r²SCAN+rVV10 gives La3YP4 (Cmmm) a resistivity × MFP, worst axis of 617 ×10⁻¹⁶ Ω m². DFT-r2SCAN gives orthorhombic HfTi$_2$Si (No. 63) a resistivity × MFP, worst axis of 35.0 ×10⁻¹⁶ Ω m². DFT-r2SCAN predicts that orthorhombic Co$_5$PdPt$_6$ (No. 65) has a resistivity × MFP, worst axis of 15.4 ×10⁻¹⁶ Ω m² and a spin polarization of the current of 60 %. DFT-r2SCAN gives Sc4Pt3 (R-3m) a resistivity × MFP, worst axis of 23.4 ×10⁻¹⁶ Ω m². DFT-r2SCAN gives orthorhombic AuP$_3$ (No. 59) a resistivity × MFP, worst axis of 64.8 ×10⁻¹⁶ Ω m². DFT-r2SCAN predicts that tetragonal MnFeAl$_2$ (No. 123) has a resistivity × MFP, worst axis of 17.0 ×10⁻¹⁶ Ω m². DFT-r2SCAN predicts that orthorhombic Au$_5$CdAl$_2$ (No. 71) has a resistivity × MFP, worst axis of 13.9 ×10⁻¹⁶ Ω m². DFT-r2SCAN predicts that Ca2CoZnC (P4/mmm) has a resistivity × MFP, worst axis of 30.8 ×10⁻¹⁶ Ω m². DFT-r2SCAN predicts that hexagonal La$_3$Mg$_3$IrAu$_2$ (No. 189) has a resistivity × MFP, worst axis of 20.0 ×10⁻¹⁶ Ω m². DFT-r2SCAN predicts that monoclinic Zr$_2$Nb$_4$Al$_3$C$_3$ (No. 15) has a resistivity × MFP, worst axis of 41.4 ×10⁻¹⁶ Ω m². DFT-r2SCAN predicts that monoclinic Y$_2$RuSn$_2$ (No. 12) has a resistivity × MFP, worst axis of 61.6 ×10⁻¹⁶ Ω m². DFT-r2SCAN predicts that trigonal ordered Ba$_{0.5}$Sr$_{0.5}$CaIn (No. 164) has a resistivity × MFP, worst axis of 40.8 ×10⁻¹⁶ Ω m² and a spin polarization of the current of -30 %. DFT-r2SCAN predicts that hexagonal CaAg$_2$ (No. 191) has a resistivity × MFP, worst axis of 19.0 ×10⁻¹⁶ Ω m². DFT-r2SCAN predicts that hexagonal Hf$_6$IrSn$_2$ (No. 189) has a resistivity × MFP, worst axis of 54.8 ×10⁻¹⁶ Ω m². DFT-r2SCAN gives tetragonal Sr$_2$Ir$_2$GaSi (No. 99) a resistivity × MFP, worst axis of 22.3 ×10⁻¹⁶ Ω m². DFT-r2SCAN gives tetragonal YFe$_4$Al$_8$ (No. 139) a resistivity × MFP, worst axis of 26.0 ×10⁻¹⁶ Ω m² and a spin polarization of the current of 17 %.